Simulation summary

Formula & Symmetry & System & Functional & Remark & Result \\
\hline
rhombohedral Zn7S4Se3 & R3m & biaxial ε_∥ = +1.6%, (0001) plane & r2SCAN meta-GGA & - & orientationally averaged effective hole mass (harmonic average) 0.424 m₀; energy relative to the unstrained structure 4.677 meV atom⁻¹; average in-plane stress (tensile positive) 2.322 GPa \\
Cd2HgZnS4 & Cm & - & DFT (PBEsol) & - & orientationally averaged effective hole mass (harmonic average) 0.538 m₀ \\
Ag3SnP7 & P21/m & +1% biaxial strain in the (001) plane & DFT (PBEsol) & - & orientationally averaged effective hole mass (harmonic average) 0.554 m₀; energy relative to the unstrained structure 1.910 meV atom⁻¹; average in-plane stress (tensile positive) 1.586 GPa \\
monoclinic ordered Ge0.25Si0.75O2 & C2/m & at the lattice parameters of SnSi3O8 & DFT (PBE) & - & orientationally averaged effective hole mass (harmonic average) 1.358 m₀ \\
trigonal YGa2BN4 & P3m1 & - & r2SCAN meta-GGA & - & orientationally averaged effective hole mass (harmonic average) 0.758 m₀ \\
β-Y2Si2O7 & C2/m & +2.25% shear strain between [010] and [100] & r2SCAN meta-GGA & doubtful: the differences between the cells may be largely numerical noise or rounding & orientationally averaged effective hole mass (harmonic average) 2.696 m₀ \\
As5P3O12 & P1 & - & r2SCAN+D3(BJ) & doubtful & orientationally averaged effective hole mass (harmonic average) 4.088 m₀ \\
orthorhombic silica & Cmcm & biaxial ε_∥ = +1%, (100) plane & DFT (PBEsol) & doubtful & orientationally averaged effective hole mass (harmonic average) 1.785 m₀ \\